{"formula": "amorphous SiO2 with 4.1 F per nm²", "case": "N atom (bonded to 2 C and Hf, and to Si of the surface) of intact adsorbed Hf(NEt2)4, coverage 0.69 per nm²", "xc": "HSE06 ΔSCF on r2SCAN+rVV10 geometries", "remark": "not checked against measurements; one small patch, and a learned potential made the glass; the surface is metastable, as it has a lower form", "core-level N 1s binding-energy shift relative to N bonded to 2 C and Hf in gaseous Hf(NEt2)4 [eV]": 2.25}
{"formula": "clean (001)-oriented monoclinic HfO₂ surface", "case": "N atom (bonded to 2 C and Si, and to Hf of the surface) of intact adsorbed SiMe2(NMe2)2, surface coverage 0.95 nm⁻²", "xc": "PBEsol ΔSCF on r2SCAN+rVV10 geometries", "remark": "not checked against measurements; the surface is metastable, as it has a lower form; a bond of the surface opens", "N 1s binding energy shift relative to N bonded to 2 C and one Si in gas-phase SiMe2(NMe2)2 [eV]": 1.26}